gas-phase reaction PtF6 → PtF5 + F
functional: a collision-limit estimate on CCSD(T)//PBE0-D3(BJ) with Lindemann falloff
remark: not checked against measurements; spin-orbit coupling is treated only roughly
log k upper limit (base 10, k in s⁻¹) at 300 °C and 100 Pa N$_{2}$: -0.2

gas-phase reaction HfI3 → HfI2 + I
functional: a collision-limit estimate on ωB97M-V//PBE0-D3(BJ) with Lindemann falloff
remark: not checked against measurements; spin-contaminated
log k upper limit (base 10, k in s⁻¹) at 300 °C and 100 Pa N$_{2}$: -16.3

the gas-phase reaction Nb((CH3)3CN)(N(CH3)2)3 → Nb((CH3)3CN)(CH3NCH2)(N(CH3)2) + HN(CH3)2
functional: transition-state theory on PBE0-D3(BJ) with Lindemann falloff
remark: the same calculation in ωB97M-V missed its lab check on main-group rates; the saddle lies below the separated products
log k upper limit (base 10, k in s⁻¹) at 300 °C and 100 Pa N$_{2}$: -1.6